Calculated properties

formula; space group; theory; remark; result
GaCr3S5; P1; r²SCAN; -; "elastic modulus c11 133 GPa; elastic modulus c12 21.6 GPa; elastic modulus c13 29.7 GPa; elastic modulus c22 81.1 GPa; elastic modulus c23 26.8 GPa; elastic modulus c33 91.6 GPa"
Cs2Li2GeO4; P-1; r²SCAN; -; "elastic modulus c45 -2.4 GPa; elastic modulus c46 -0.3 GPa; elastic modulus c56 -5.2 GPa"
BVO; C2/c; r²SCAN; elastically unstable; "elastic modulus c11 90.0 GPa; elastic modulus c12 64.7 GPa; elastic modulus c13 36.1 GPa; elastic modulus c22 123 GPa; elastic modulus c23 41.4 GPa; elastic modulus c33 82.1 GPa"
Sc2GeSe; Pmmn; r²SCAN; -; "elastic modulus c11 134 GPa; elastic modulus c12 32.3 GPa; elastic modulus c13 63.2 GPa; elastic modulus c22 192 GPa; elastic modulus c23 29.3 GPa; elastic modulus c33 144 GPa"